Calculated properties

Crystal & Symmetry & Functional & Average volume per atom [Å³/atom] \\
\hline
HfRh$_2$Zn & Immm & PBEsol & 15 \\